DFT results

Compound, System, Method, Remark, Result
amorphous In-Ga-Zn oxide (In:Ga:Zn = 1:1:4), "O atom (neighbours Ga at 1.85 Å (which has 4 O), Zn at 1.89 Å (4 O), Zn at 1.92 Å (4 O)), defect-free, quenched sample 5, 1 eV broadening, energy scale calibrated to ZnO's measured peak", LAK with a full core hole on r²SCAN geometries, such values missed their lab check; a learned potential made the glass, photon energy at which the O K-edge absorption cross section first reaches 0.25 Mb 532.21 eV; normalized first moment of the O K-edge XAS spectrum over 528–548 eV 538.63 eV; oxygen K-edge absorption peak energy (1st of 3 peaks) 535.6 eV; absorption peak position E_peak at the O K edge (peak 2 of 3) 543.6 eV; O K-edge XANES peak position (peak 3 of 3) 546.3 eV
amorphous In-Ga oxide (In:Ga = 2:1), "O atom (neighbours In at 2.08 Å (which has 5 O), In at 2.18 Å (6 O), In at 2.18 Å (6 O), In at 2.25 Å (6 O)), defect-free, quenched sample 4, 1 eV broadening, energy scale calibrated to ZnO's measured peak", r²SCAN with a full core hole, such values missed their lab check; a learned potential made the glass, photon energy at which the O K-edge absorption cross section first reaches 0.25 Mb 532.23 eV; normalized first moment of the O K-edge XAS spectrum over 528–548 eV 537.85 eV; oxygen K-edge absorption peak energy (1st of 2 peaks) 533.9 eV; absorption peak position E_peak at the O K edge (peak 2 of 2) 537.3 eV
amorphous In-Zn oxide (In:Zn = 1:3), "O atom (neighbours Zn at 1.99 Å (which has 3 O), Zn at 2.06 Å (4 O), In at 2.12 Å (5 O), In at 2.19 Å (6 O); 2.0 Å from the defect) at an O vacancy (charge 0; the missing O was bonded to 3 In and 1 Zn; nearest metals In at 1.8 Å, In at 2.0 Å, Zn at 2.5 Å, In at 2.7 Å and In at 3.5 Å), 1 eV broadening, energy scale calibrated to ZnO's measured peak", r²SCAN with half a core hole, such values missed their lab check; a learned potential made the glass; it may ionize in a larger cell, photon energy at which the O K-edge absorption cross section first reaches 0.25 Mb 531.49 eV; normalized first moment of the O K-edge XAS spectrum over 528–548 eV 538.56 eV; oxygen K-edge absorption peak energy (1st of 3 peaks) 534.0 eV; absorption peak position E_peak at the O K edge (peak 2 of 3) 539.1 eV; O K-edge XANES peak position (peak 3 of 3) 543.4 eV
amorphous Ga-Zn-O with Ga:Zn = 1:1, "O atom (neighbours Ga at 1.90 Å (which has 4 O), Zn at 2.01 Å (4 O), Zn at 2.06 Å (4 O), Zn at 2.12 Å (4 O)), melt-quench model no. 8, without defects, 1 eV smearing, energy calibration from the experimental ZnO peak position", r²SCAN with a full core hole, such values missed their lab check; a learned potential made the glass, photon energy at which the O K-edge absorption cross section first reaches 0.25 Mb 532.70 eV; normalized first moment of the O K-edge XAS spectrum over 528–548 eV 538.47 eV; oxygen K-edge absorption peak energy (1st of 2 peaks) 534.8 eV; absorption peak position E_peak at the O K edge (peak 2 of 2) 538.3 eV
amorphous In-Zn-O with In:Zn = 2:1, "O atom (neighbours Zn at 2.02 Å (which has 4 O), In at 2.06 Å (5 O), In at 2.16 Å (4 O), In at 2.24 Å (6 O)), melt-quench model no. 1, without defects, 1 eV smearing, energy calibration from the experimental ZnO peak position", LAK with a full core hole on r²SCAN geometries, such values missed their lab check; a learned potential made the glass, photon energy at which the O K-edge absorption cross section first reaches 0.25 Mb 531.61 eV; normalized first moment of the O K-edge XAS spectrum over 528–548 eV 538.32 eV; oxygen K-edge absorption peak energy (1st of 3 peaks) 534.1 eV; absorption peak position E_peak at the O K edge (peak 2 of 3) 537.2 eV; O K-edge XANES peak position (peak 3 of 3) 539.4 eV
amorphous 3:1:1 indium-gallium-zinc oxide, "O atom (neighbours Ga at 1.92 Å (which has 5 O), In at 2.08 Å (4 O), Zn at 2.09 Å (5 O), In at 2.22 Å (6 O)), melt-quench model no. 8, without defects, 1 eV smearing, energy calibration from the experimental ZnO peak position", r²SCAN with a full core hole, such values missed their lab check; a learned potential made the glass, photon energy at which the O K-edge absorption cross section first reaches 0.25 Mb 532.00 eV; normalized first moment of the O K-edge XAS spectrum over 528–548 eV 538.44 eV; oxygen K-edge absorption peak energy (1st of 3 peaks) 535.2 eV; absorption peak position E_peak at the O K edge (peak 2 of 3) 537.4 eV; O K-edge XANES peak position (peak 3 of 3) 542.2 eV
amorphous 1:1:2 indium-gallium-zinc oxide, O atom (of those within 4 Å) whose 1s level changes most at an O vacancy (charge 0), r²SCAN with a full core hole, such values missed their lab check; a learned potential made the glass; some sites may ionize in a larger cell; some sites aren't minima in HSE06; some sites include a lasting rearrangement of the glass, "onset energy E_onset of the O K absorption edge at 0.25 Mb (average of 32 site values, 1 eV broadening, calibrated against the measured ZnO peak) 531.91 eV; O K-edge XANES onset energy (minimum across 32 sites, 0.25 Mb cross-section criterion, 1 eV broadening, energy scale aligned with the measured ZnO peak) 530.80 eV; maximum O K-edge absorption onset over 32 sites (cross-section threshold 0.25 Mb, 1 eV broadening, calibrated to the measured ZnO peak) 532.70 eV; spread (1 s.d.) of the X-ray absorption onset at the oxygen K edge among 32 sites 0.43 eV; average O K-edge XAS onset for the 4 atoms with 2 Ga and 1 Zn nearest neighbors (σ_abs = 0.25 Mb, 1 eV broadening, calibrated against the measured peak of ZnO) 532.27 eV; average O K-edge XAS onset for the 3 atoms with 1 Ga and 3 Zn nearest neighbors (σ_abs = 0.25 Mb, 1 eV broadening, calibrated against the measured peak of ZnO) 532.39 eV"
InGaZnO4 quenched into the amorphous state at 3 K ps⁻¹, "O atom (neighbours Ga at 1.96 Å (which has 5 O), In at 2.16 Å (6 O), In at 2.21 Å (6 O), In at 2.26 Å (5 O)), melt-quench model no. 6, without defects, 1 eV smearing, energy calibration from the experimental ZnO peak position", r²SCAN with a full core hole, such values missed their lab check; a learned potential made the glass, photon energy at which the O K-edge absorption cross section first reaches 0.25 Mb 532.09 eV; normalized first moment of the O K-edge XAS spectrum over 528–548 eV 538.45 eV; oxygen K-edge absorption peak energy (1st of 3 peaks) 533.8 eV; absorption peak position E_peak at the O K edge (peak 2 of 3) 537.2 eV; O K-edge XANES peak position (peak 3 of 3) 539.3 eV
amorphous In-Ga-Zn oxide (In:Ga:Zn = 1:3:2), "O atom (of a hydroxyl; neighbours Ga at 1.88 Å (which has 4 O), In at 2.14 Å (5 O); H at 1.007 Å; 1.01 Å from the defect) at interstitial H (charge +1; as a hydroxyl; nearest metals Ga at 2.4 Å, In at 2.7 Å, In at 2.7 Å, Ga at 3.0 Å and Zn at 3.3 Å), 1 eV broadening, energy scale calibrated to ZnO's measured peak", LAK with a full core hole on r²SCAN geometries, such values missed their lab check; a learned potential made the glass, photon energy at which the O K-edge absorption cross section first reaches 0.25 Mb 533.48 eV; normalized first moment of the O K-edge XAS spectrum over 528–548 eV 539.73 eV; oxygen K-edge absorption peak energy (1st of 3 peaks) 534.5 eV; absorption peak position E_peak at the O K edge (peak 2 of 3) 537.6 eV; O K-edge XANES peak position (peak 3 of 3) 539.6 eV
amorphous 3:2:1 indium-gallium-zinc oxide, "O atom (neighbours Ga at 1.85 Å (which has 4 O), In at 2.05 Å (5 O), In at 2.12 Å (6 O)), melt-quench model no. 4, without defects, 1 eV smearing, energy calibration from the experimental ZnO peak position", r²SCAN with a full core hole, such values missed their lab check; a learned potential made the glass, photon energy at which the O K-edge absorption cross section first reaches 0.25 Mb 531.92 eV; normalized first moment of the O K-edge XAS spectrum over 528–548 eV 538.54 eV; oxygen K-edge absorption peak energy (1st of 2 peaks) 534.0 eV; absorption peak position E_peak at the O K edge (peak 2 of 2) 538.7 eV
amorphous In-Ga-O with In:Ga = 3:1, "O atom (neighbours In at 2.06 Å (which has 6 O), In at 2.06 Å (5 O), In at 2.17 Å (6 O)), melt-quench model no. 8, without defects, 1 eV smearing, energy calibration from the experimental ZnO peak position", r²SCAN with half a core hole, such values missed their lab check; a learned potential made the glass, photon energy at which the O K-edge absorption cross section first reaches 0.25 Mb 531.27 eV; normalized first moment of the O K-edge XAS spectrum over 528–548 eV 538.59 eV; oxygen K-edge absorption peak energy (1st of 2 peaks) 533.4 eV; absorption peak position E_peak at the O K edge (peak 2 of 2) 539.5 eV
amorphous In-Ga-O with In:Ga = 1:2, "O atom (neighbours Ga at 1.83 Å (which has 4 O), Ga at 1.86 Å (4 O), In at 2.17 Å (5 O); 2.64 Å from the defect) at an O vacancy (charge 0; the missing O was bonded to 2 In and 2 Ga; nearest metals Ga at 1.5 Å, In at 1.8 Å, In at 2.2 Å, Ga at 2.5 Å and Ga at 3.7 Å), broadened by 1 eV, energy scale aligned to the experimental peak of ZnO", r²SCAN with half a core hole, such values missed their lab check; a learned potential made the glass, photon energy at which the O K-edge absorption cross section first reaches 0.25 Mb 532.47 eV; normalized first moment of the O K-edge XAS spectrum over 528–548 eV 538.73 eV; oxygen K-edge absorption peak energy (1st of 4 peaks) 533.9 eV; absorption peak position E_peak at the O K edge (peak 2 of 4) 535.7 eV; O K-edge XANES peak position (peak 3 of 4) 537.8 eV; O K-edge XAS peak position (4th of 4 peaks) 539.8 eV
amorphous 10:1:1 indium-gallium-zinc oxide, "O atom (neighbours Ga at 1.85 Å (which has 5 O), In at 2.08 Å (5 O), In at 2.11 Å (5 O)), melt-quench model no. 7, without defects, 1 eV smearing, energy calibration from the experimental ZnO peak position", r²SCAN with half a core hole, such values missed their lab check; a learned potential made the glass, photon energy at which the O K-edge absorption cross section first reaches 0.25 Mb 531.85 eV; normalized first moment of the O K-edge XAS spectrum over 528–548 eV 538.82 eV; oxygen K-edge absorption peak energy (1st of 2 peaks) 534.6 eV; absorption peak position E_peak at the O K edge (peak 2 of 2) 537.3 eV
amorphous In-Ga-Zn oxide (In:Ga:Zn = 2:3:1), "mean spectrum of 8 random O atoms, defect-free, quenched sample 4, 1 eV broadening, energy scale calibrated to ZnO's measured peak", r²SCAN with a full core hole, such values missed their lab check; a learned potential made the glass, photon energy at which the O K-edge absorption cross section first reaches 0.25 Mb 532.13 eV; normalized first moment of the O K-edge XAS spectrum over 528–548 eV 538.58 eV; oxygen K-edge absorption peak energy (1st of 2 peaks) 533.7 eV; absorption peak position E_peak at the O K edge (peak 2 of 2) 536.5 eV
amorphous Ga-Zn oxide (Ga:Zn = 5:1), "O atom (neighbours Ga at 1.83 Å (which has 4 O), Ga at 1.89 Å (5 O), Ga at 1.98 Å (5 O)), defect-free, quenched sample 1, rearranged to a lower form, 1 eV broadening, energy scale calibrated to ZnO's measured peak", r²SCAN with a full core hole, such values missed their lab check; a learned potential made the glass, photon energy at which the O K-edge absorption cross section first reaches 0.25 Mb 533.05 eV; normalized first moment of the O K-edge XAS spectrum over 528–548 eV 538.88 eV; oxygen K-edge absorption peak energy (1st of 3 peaks) 534.8 eV; absorption peak position E_peak at the O K edge (peak 2 of 3) 536.9 eV; O K-edge XANES peak position (peak 3 of 3) 540.5 eV
amorphous 2:1:2 indium-gallium-zinc oxide, "O atom (neighbours Zn at 1.95 Å (which has 4 O), Ga at 2.15 Å (5 O), In at 2.18 Å (6 O), In at 2.24 Å (6 O); 3.5 Å from the defect) at an O vacancy (charge 0; the missing O was bonded to 2 Ga and 1 Zn; nearest metals Ga at 1.3 Å, Zn at 1.9 Å, Ga at 2.7 Å, Zn at 2.8 Å and In at 3.4 Å), broadened by 1 eV, energy scale aligned to the experimental peak of ZnO", LAK with a full core hole on r²SCAN geometries, such values missed their lab check; a learned potential made the glass; includes a lasting rearrangement of the glass, photon energy at which the O K-edge absorption cross section first reaches 0.25 Mb 531.73 eV; normalized first moment of the O K-edge XAS spectrum over 528–548 eV 538.17 eV; oxygen K-edge absorption peak energy (1st of 3 peaks) 533.5 eV; absorption peak position E_peak at the O K edge (peak 2 of 3) 538.1 eV; O K-edge XANES peak position (peak 3 of 3) 541.0 eV